When a Hf atom (bonded to 6 O at 2.03 to 2.36 Å; 3.1 Å from the defect's centre; 0.5 Å into the amorphous HfO2 from the interface) at an O vacancy with added N (charge +4; spin moment 1 μB; 0.3 Å into the amorphous In2O3 from the interface) in a stack of amorphous HfO2 on amorphous In2O3 is calculated with PBEsol ΔSCF on HSE06 geometries (remark: atoms' shifts narrowly missed their lab check; one small model of the interface; includes a wider rearrangement of the stack; atoms move off their sites; the frozen core made Hf's shifts 21% too large in test molecules), the initial-state part of the Hf 4f shift (relative to the same atom without the defect) is 0.61 eV and the final-state (screening) part of the Hf 4f shift (relative to the same atom without the defect) is -0.05 eV.
We ran PBEsol ΔSCF on HSE06 geometries on a Hf atom (bonded to 4 O at 2.04 to 2.15 Å and 2 N at 2.37 to 2.41 Å; 3.1 Å from the defect's centre; 0.9 Å into the amorphous HfO2 from the interface at the N face (000-1) of GaN) at an N dangling bond (backed by three Ga) (charge 0; spin moment 1 μB; 1.2 Å into the GaN from the interface at the N face (000-1) of GaN) in a stack of HfO$_{2}$/GaN(0001) (remark: atoms' shifts narrowly missed their lab check; one small model of the interface; the frozen core made Hf's shifts 21% too large in test molecules) and found that its initial-state part of the Hf 4f shift (relative to the mean line inside the amorphous HfO2 without the defect) is 0.28 eV and its final-state (screening) part of the Hf 4f shift (relative to the mean line inside the amorphous HfO2 without the defect) is -0.20 eV.
When a Hf atom (bonded to 6 O at 2.02 to 2.22 Å and 1 H at 2.20 Å; bonded to the added H; 3.4 Å into the amorphous Hf0.5Zr0.5O2 from the interface) at interstitial H (charge -2; spin moment 1 μB; 4.5 Å into the amorphous Hf0.5Zr0.5O2 from the interface) in a stack of bilayer of a-Hf$_{0.5}$Zr$_{0.5}$O$_{2}$ on top of a-SiO$_{2}$ is calculated with PBEsol ΔSCF on HSE06 geometries (remark: atoms' shifts narrowly missed their lab check; one small model of the interface; includes a wider rearrangement of the stack; the frozen core made Hf's shifts 21% too large in test molecules), the initial-state part of the Hf 4f shift (relative to the same atom without the defect) is -0.26 eV.
We ran PBEsol ΔSCF on HSE06 geometries on a Hf atom (bonded to 6 O at 2.06 to 2.23 Å; 1.9 Å from the defect's centre; 1.5 Å into the monoclinic HfO2 from the interface) at an O vacancy (charge +1; spin moment 1 μB; 0.7 Å into the monoclinic HfO2 from the interface) in a stack of monoclinic HfO2(001) on amorphous SiO2 (remark: atoms' shifts narrowly missed their lab check; one small model of the interface; the frozen core made Hf's shifts 21% too large in test molecules) and found that its initial-state part of the Hf 4f shift (relative to the same atom without the defect) is 0.82 eV and its final-state (screening) part of the Hf 4f shift (relative to the same atom without the defect) is -0.37 eV.